Ca2SnPbAsP (P4mm), 1 + 1 superlattice | r2SCAN meta-GGA | C$_{33}$: 88.13 GPa | C$_{44}$: 22.10 GPa | ν$_{VRH}$: 0.258 | isotropic aggregate V$_{P}$: 3.955 km/s | transverse elastic wave velocity in the polycrystal: 2.258 km/s | elastic Debye temperature θ$_{D}$: 248.1 K
AsHSr (R3m) | PBEsol+D3(BJ) | C$_{33}$: 63.24 GPa | C$_{44}$: 36.79 GPa | ν$_{VRH}$: 0.257 | isotropic aggregate V$_{P}$: 4.123 km/s | transverse elastic wave velocity in the polycrystal: 2.359 km/s | elastic Debye temperature θ$_{D}$: 285.6 K
MoSi2-type AlAu$_{2}$ | HSE06 hybrid DFT | C$_{33}$: 210.0 GPa | C$_{44}$: 48.93 GPa | ν$_{VRH}$: 0.398 | isotropic aggregate V$_{P}$: 3.627 km/s | transverse elastic wave velocity in the polycrystal: 1.496 km/s | elastic Debye temperature θ$_{D}$: 198.4 K
AlB2-type LuB2 (P6/mmm) | r2SCAN meta-GGA | C$_{33}$: 368.2 GPa | C$_{44}$: 184.6 GPa | ν$_{VRH}$: 0.123 | isotropic aggregate V$_{P}$: 6.610 km/s | transverse elastic wave velocity in the polycrystal: 4.333 km/s | elastic Debye temperature θ$_{D}$: 633.3 K
BaCsSb (P6$_{3}$/mmc) | r2SCAN meta-GGA | C$_{33}$: 35.50 GPa | C$_{44}$: 18.58 GPa | ν$_{VRH}$: 0.222 | isotropic aggregate V$_{P}$: 2.913 km/s | transverse elastic wave velocity in the polycrystal: 1.741 km/s | elastic Debye temperature θ$_{D}$: 164.3 K
As$_{2}$Mg (I4$_{1}$22) | DFT (PBEsol) | C$_{33}$: 85.70 GPa | C$_{44}$: 22.46 GPa | ν$_{VRH}$: 0.325
Al$_{4}$CdMgY$_{6}$ (P4/mmm), m/n superlattice, m = 1, n = 1 | DFT (PBEsol) | C$_{33}$: 75.56 GPa | C$_{44}$: 63.64 GPa | ν$_{VRH}$: 0.274 | isotropic aggregate V$_{P}$: 4.831 km/s | transverse elastic wave velocity in the polycrystal: 2.697 km/s | elastic Debye temperature θ$_{D}$: 311.4 K
LaCoIn2Bi (P4/mmm) | HSEsol | C$_{33}$: 127.2 GPa | C$_{44}$: 24.70 GPa | ν$_{VRH}$: 0.329 | isotropic aggregate V$_{P}$: 3.613 km/s | transverse elastic wave velocity in the polycrystal: 1.823 km/s | elastic Debye temperature θ$_{D}$: 209.2 K
NbSeS (R3m), 1 + 1 superlattice | rVV10 | C$_{33}$: 57.01 GPa | C$_{44}$: 10.13 GPa | ν$_{VRH}$: 0.279
HfNbSe2Te2 (P3m1) | r2SCAN+rVV10 | C$_{33}$: 40.21 GPa | C$_{44}$: 13.84 GPa | ν$_{VRH}$: 0.213
CrMnTi (I4mm) | HSE06 hybrid DFT | C$_{33}$: 396.7 GPa | C$_{44}$: 118.8 GPa | highest Γ-point phonon frequency of the simulation cell: 400.9 1/cm | ν$_{VRH}$: 0.267 | isotropic aggregate V$_{P}$: 7.510 km/s | transverse elastic wave velocity in the polycrystal: 4.235 km/s
AlB2-type HfB2 (P6/mmm) | DFT-LDA | C$_{33}$: 520.7 GPa | C$_{44}$: 295.3 GPa | ν$_{VRH}$: 0.138 | isotropic aggregate V$_{P}$: 7.434 km/s | transverse elastic wave velocity in the polycrystal: 4.818 km/s | elastic Debye temperature θ$_{D}$: 742.8 K [experiment: Poisson's ratio 0.12 (298 K), Debye temperature 499 K (calorimetric, low temperature, acoustic modes only convention, low-temperature heat capacity)]
GaGe$_{2}$Y (P4/mmm) | DFT (PBEsol) | C$_{33}$: 110.2 GPa | C$_{44}$: 45.11 GPa | ν$_{VRH}$: 0.300 | isotropic aggregate V$_{P}$: 4.438 km/s | transverse elastic wave velocity in the polycrystal: 2.371 km/s | elastic Debye temperature θ$_{D}$: 295.3 K
GeZr$_{2}$ (I4/mcm) | DFT (PBEsol) | C$_{33}$: 243.5 GPa | C$_{44}$: 110.2 GPa | highest Γ-point phonon frequency of the simulation cell: 267.7 1/cm | ν$_{VRH}$: 0.218 | isotropic aggregate V$_{P}$: 5.862 km/s | transverse elastic wave velocity in the polycrystal: 3.520 km/s
HfNbSSeTe$_{2}$ (P3m1), m/n superlattice, m = 1, n = 1 | rVV10 | C$_{33}$: 46.44 GPa | C$_{44}$: 12.83 GPa | highest Γ-point phonon frequency of the simulation cell: 292.4 1/cm | ν$_{VRH}$: 0.244
Ba$_{4}$GeP (P4/mmm) | HSE06 hybrid DFT | C$_{33}$: 59.27 GPa | C$_{44}$: 8.03 GPa | ν$_{VRH}$: 0.296 | isotropic aggregate V$_{P}$: 3.135 km/s | transverse elastic wave velocity in the polycrystal: 1.688 km/s | elastic Debye temperature θ$_{D}$: 163.5 K
GaInTaZr (P4mm) | DFT (PBEsol) | C$_{33}$: 202.8 GPa | C$_{44}$: 86.93 GPa | highest Γ-point phonon frequency of the simulation cell: 233.3 1/cm | ν$_{VRH}$: 0.321 | isotropic aggregate V$_{P}$: 4.450 km/s | transverse elastic wave velocity in the polycrystal: 2.286 km/s
Al$_{4}$PtRh$_{2}$ (R$\bar{3}$m) | DFT (PBEsol) | C$_{33}$: 272.1 GPa | C$_{44}$: 79.39 GPa | ν$_{VRH}$: 0.287 | isotropic aggregate V$_{P}$: 5.926 km/s | transverse elastic wave velocity in the polycrystal: 3.239 km/s | elastic Debye temperature θ$_{D}$: 438.9 K